DFT-r2SCAN predicts that YSbTe4 in P4/nmm (wavelength: 850, thickness: 10) has a chroma C* of 14, a share of sunlight that a flat surface absorbs of 33 %, a transmittance of daylight through a film 10 nm thick of 53 %, a width of the hyperbolic range of photon energy of 0.92 eV and a contrast of the reflectance between polarisations at 850 nm of 50 points.